Si₂CN₄ (Aea2, #41), Mg interstitial defect (Mgᵢ), using elemental reference phases for the atomic chemical potentials by hybrid DFT (HSE06) (remark: a lower state may be missing; not checked against measurements) → formation energy with the Fermi level at midgap 1.01 eV, equilibrium charge state for a mid-gap Fermi level 2 e, defect formation energy of the +2 charge state for E_F at the valence band edge -4.80 eV, defect formation energy of the +1 charge state for E_F at the valence band edge -1.63 eV, defect formation energy of the 0 charge state for E_F at the valence band edge 1.69 eV
GaAl₇N₈ (Cm, #8), H atom occupying a N lattice site (H_N), ordered alloy, Wyckoff position 4b coordinated by 3 Al and 1 Ga atoms at 1.90 Å on average by DFT (r2SCAN) → Bader charge on H for defect charge state q = +2 -0.78 e, Bader charge on H for defect charge state q = 0 -0.93 e, Bader charge on H for defect charge state q = -1 -1.17 e
elementary step CH₂NH₂* + * → CH₂NH* + H* on tetragonal MoSi₂(112) with Si termination by optB88-vdW//rev-vdW-DF2 (remark: not checked against measurements) → reaction energy with each species adsorbed separately -0.29 eV
4H-SiC (P63mc) at a substitutional Ge doping level of 3.8×10²⁰/cm³ (0.781% of Si lattice sites), neutral dopants periodically arranged on hexagonal sites (4 C neighbors, symmetry 3m), undoped lattice constants from r2SCAN, SOC omitted by DFT (r2SCAN) (remark: not checked against measurements; another form is close in energy, and other methods may prefer it) → number of free carriers each dopant contributes to the host bands 0.00
InGaZnO₄ (amorphous, low density, 5.24 g/cm³), O atom (neighbours Zn at 1.91 Å (which has 4 O), In at 2.10 Å (5 O), Zn at 2.10 Å (4 O), In at 2.22 Å (5 O)), melt-quench model no. 4, without defects, 1 eV smearing, energy calibration from the experimental ZnO peak position by LAK with a full core hole on r2SCAN geometries (remark: such values missed their lab check; a learned potential made the glass) → O K-edge onset energy (σ = 0.25 Mb) 531.82 eV, normalized first moment of the O K-edge XAS spectrum over 528–548 eV 538.45 eV, oxygen K-edge absorption peak energy (1st of 3 peaks) 533.5 eV, energy of the 2nd of 3 peaks in the O K-edge XANES 536.4 eV, energy of the 3rd of 3 absorption maxima at the oxygen K edge 544.1 eV
H interstitial in 2:2:1 (In:Ga:Zn) amorphous In-Ga-Zn oxide, N = 168 atoms, sample 3 by DFT (r2SCAN) (remark: a learned potential made the glass; not checked against measurements; the RPA puts such levels lower in energy) → thermodynamic transition level (+1/-1) below E_C (most favorable site per charge state, only hydride configurations at q = -1) -1.15 eV, +1/-1 transition level depth below the conduction band edge, from the global-minimum site of each charge state -0.64 eV
a-In-Ga-O (cation ratio In:Ga = 1:5), Ga atom (bonded to 4 O; 3.11 Å from the defect) at interstitial H (charge -1; as H on metal; nearest metals Ga at 1.7 Å, In at 2.0 Å, Ga at 3.1 Å, Ga at 3.2 Å and Ga at 3.2 Å) by LAK on r2SCAN geometries (remark: such values missed their lab check; a learned potential made the glass; usually not the lowest form at this charge; includes a lasting rearrangement of the glass) → quadrupole interaction constant C_Q of the ⁷¹Ga nucleus 19.2 MHz
amorphous Ta₂O₅ with 4.7 OH/nm², bis(acetylacetonato)dioxomolybdenum adsorbed, surface cell area 1.27 nm², p = 10 Pa by transition-state theory on ωB97M-V//r2SCAN+rVV10 (remark: not checked against measurements; one patch of a glass that a learned potential made; the slab has a lower form) → log10 of the equilibrium fractional coverage of the molecular (non-dissociated) precursor state at 250 °C, ignoring its reactions -0.3
O_i in an Pt(111)/a-HfO₂/Pt(111) stack, N = 9.9×10¹³ cm⁻², 1.7 Å from the electrode's outermost plane at interface 1 by hybrid DFT (HSE06) (remark: one site in one model; the defect moves or rebonds away from this site; includes a wider rearrangement of the stack; run without spin; not checked against measurements) → formation energy at the metal gate Fermi level, chemical potential from O₂ molecules -1.17 eV
chlorine-modified silicon (100) (starting surface: clean, p(2×2) asymmetric dimers, amount added: 3.4 atoms/nm²), recoil ejection of SiCl from the surface, whole SiCl group kicked along the outward surface normal, 3 Si–Si bonds to the surface, group's Si atom 1.94 Å below the topmost atom, 1.18 nm² cell, 0 K by r2SCAN+rVV10 on r2SCAN geometries (remark: the same calculation in r2SCAN missed its lab check on differences between elements' cohesive energies) → energy cost of removing a neutral SiCl group with both fragment and surface held rigid 6.28 eV
alpha-Al₂O₃ (R-3c, #167), V_O-mediated Cl_O diffusion, path: the lowest for long-range travel, charge +3 by hybrid DFT (HSE06) (remark: a rival form or path lies close; the pair may not be bound; not checked against measurements) → ΔV_m (> 0 if the migration barrier rises under compression) 4.4 Å3, strain derivative of the migration barrier for biaxial strain in the (001) plane (tensile positive) -294 meV/%, minimum strain derivative of the migration barrier over orientations, uniaxial stress along [100] (tensile strain positive) -112 meV/%, (∂E_m/∂ε)_max over orientations, uniaxial stress along [100], tension positive -91 meV/%
decomposition of surface-bound CH₃CNCH₃ to CH₃NCCH₂* and H* on Ru/Si-terminated CsCl-type RuSi (110) by harmonic transition-state theory on optB88-vdW//rev-vdW-DF2 (remark: the same calculation in rev-vdW-DF2 missed its lab check on barriers) → log10 of the forward rate coefficient in s⁻¹ at 200 °C 1.7, log10 of the forward rate coefficient in s⁻¹ at 300 °C 3.3, log10 of the forward rate coefficient in s⁻¹ at 400 °C 4.5, lg(k_rev/s⁻¹) at 300 °C, site-normalised, unit coverages 8.8